## NbAs in P4$_2$mc
GGA-PBEsol results
net magnetic moment: 0.00 μB/atom

## BaRh2Al2 in I4/mmm
GGA-PBEsol results
formation energy: -0.58 eV/atom